Computed values

As₂CoNiSr (space group I-4m2), (100) surface plane, 4.0-Å-thick slab / PBE / E_surf 0.74 J/m²
ordered Al₀.₅Ga₀.₅As (space group I-4m2), Te dopant on an As site (TeAs) (next to 2 Al and 2 Ga), 1 in every 16 substituted / PBEsol (remark: doubtful) / ΔE_sub 0.89 eV
zinc-blende InP (space group F-43m), (110) surface, 16.6 Å film / PBE (remark: doubtful: it includes the strain energy of another functional's geometry) / E_surf 0.58 J/m² [observed: surface energy = 0.86 J/m² (single crystal, (110) face, indentation bend fracture)]
ordered In₀.₅Al₀.₅S, 2D sheet / PBEsol (remark: doubtful) / valence band maximum below the vacuum level 6.71 eV